Formula & System & Method & Remark & O 1s BE shift (initial state only) vs. mean O BE of the defect-free film [eV] & O 1s BE shift (initial state only, same atom, defective minus pristine) [eV] \\
\hline
underdense amorphous InGaZnO₄ of density 5.24 g/cm³ & O atom (neighbours Zn at 1.92 Å (which has 4 O), Ga at 1.92 Å (4 O), Ga at 1.94 Å (4 O), Zn at 2.40 Å (4 O); 2.75 Å from the defect) at an O vacancy holding one H (charge +1; as H on metal; the missing O was bonded to 2 In and 2 Zn; nearest metals In at 2.0 Å, Zn at 2.2 Å, In at 2.2 Å, Zn at 2.3 Å and Ga at 3.4 Å) & DFT-r2SCAN & not checked against measurements; a learned potential made the glass; without the cell's charged background, about 0.2 eV higher per unit of positive charge; with the core hole its sign may differ & 0.76 & 0.64 \\